First-principles data

ZrCl(NH2)2 + Cl⁺ + 2e⁻ channel in the electron ionization of gas-phase ZrCl2(NH2)2 by ωB97M-V//ωB97X-D3(BJ) (remark: not checked against measurements) → thermochemical threshold at 0 K 18.08 eV
clean tungsten (110) surface, bis(cyclopentadienyl)dimethylhafnium adsorbed on a full inhibitor layer of ethanol (bound by EtOH → C2H5O* + ½ H2; 6.7 per nm²), at a gas pressure of 10 Pa, in a 1.48 nm² simulation cell by transition-state theory on optB88-vdW//r2SCAN+rVV10 (remark: not checked against measurements; with estimated vibrations) → log10 of the equilibrium fractional coverage by the intact molecule at 250 °C, ignoring reactions -7.3
three-pulse thermal ALD process for Al3Ti with Ti(C6H6)2 first, AlI3 second and H2 third on Al-terminated Al3Ti(110), doses: 10 Pa for 2 s then 100 Pa for 10 s then 100 Pa for 10 s, with 5 s purges by a mean-field microkinetic model on rev-vdW-DF2 (worse than guessing on published processes) (remark: this model missed its lab check; the model has no sink for the precursor's carbon, so any that stays limits growth; etching, with solid C favoured; that may be false, as this functional puts deposition too far uphill; the amount may depend on the film's assumed reach) → net growth per cycle (GPC) of Al at 400 °C -11 atoms/nm², net growth per cycle (GPC) of Ti at 400 °C -3.8 atoms/nm²
0.5 ML O(3-fold hollow)/Mo(110)-(2×1), F atom (bonded to 3 Mo of the surface) of reacted SF6 (split into F3S (on O) and 3 × F (on Mo)), coverage 0.89 × 10¹⁴ cm⁻² by PBEsol ΔSCF on r2SCAN+rVV10 geometries (remark: its lab check passed, but had no case like this; other products may be lower) → Fermi-referenced F 1s XPS binding energy calibrated to a single measured peak 684.61 eV
interstitial Mg atom in a-SiC:H with 42% H, q = +2, ensemble mean over amorphous models, lowest-energy site in each by DFT (r2SCAN) (remark: the glass is a bond-switching model) → total magnetic moment 0 μB
Ga-for-Se substitution in a freestanding 2H-phase MoSe2 monolayer by r2SCAN+rVV10 (remark: such values missed their lab check) → transition level ε(+/0) measured from the VBM 0.13 eV, transition level ε(+/0) measured down from the CBM 1.44 eV, ε(+1/0) − E_vac -5.45 eV, transition level ε(0/-) measured from the VBM 0.90 eV, transition level ε(0/-) measured down from the CBM 0.67 eV, ε(0/-1) − E_vac -4.68 eV
gas-phase negative ion formation via e⁻ + AlI3 → AlI2 + I⁻ by PBE0-D3(BJ)//ωB97X-D3(BJ) (remark: not checked against measurements) → thermochemical threshold at 0 K 0.31 eV
amorphous In-Ga-Zn oxide (In:Ga:Zn = 2:1:1), O atom (bonded to 2 In, 1 Ga and 1 Zn at 1.88 to 2.39 Å), defect-free, quenched sample 6 by LAK on r2SCAN geometries (remark: such values missed their lab check; a learned potential made the glass) → electric quadrupole coupling constant C_Q of the O-17 nucleus -2.97 MHz
O vacancy in amorphous In–Ga–Zn–O with a cation ratio In:Ga:Zn of 2:1:3, mean over samples by HSE06 + transition-state theory with r2SCAN prefactors (remark: a learned potential made the glass; not checked against measurements) → activation energy of the defect's diffusivity at charge +2, 100 to 400 °C 1.39 eV
the gas-phase dissociative electron attachment e⁻ + InCl3(OH2) → InCl3⁻ + H2O by r2SCAN-D4//ωB97X-D3(BJ) (remark: not checked against measurements) → thermochemical threshold at 0 K -1.71 eV
reaction SiCl* → Cl* + Si* on Si-terminated ZrSi2(021) (axes c < a < b) by r2SCAN+rVV10//rev-vdW-DF2 (remark: the same calculation in rev-vdW-DF2 missed its lab check) → transition-state energy relative to the adsorbed reactant 0.83 eV
amorphous HfO2 with 6.7 OH/nm², reaction O-H* + Ru(EtCp)2 → O-Ru(EtCp)* + EtCpH (Ru(EtCp)2 = bis(ethylcyclopentadienyl)ruthenium) at a full inhibitor layer of butanethiol (bound by BuSH + OH* → C4H9S* + H2O; 3.3 per nm²), less one molecule per cell,, lateral cell area: 1.19 nm² by optB88-vdW//r2SCAN+rVV10 (remark: not checked against measurements; a lower path may exist; one patch of a glass that a learned potential made) → energy of the transition state with respect to the separated reactants 0.83 eV, activation energy Ea referenced to the adsorbed state 2.16 eV, shift of the transition-state energy by the inhibitor, inhibited less uninhibited surface, each at its best site 0.42 eV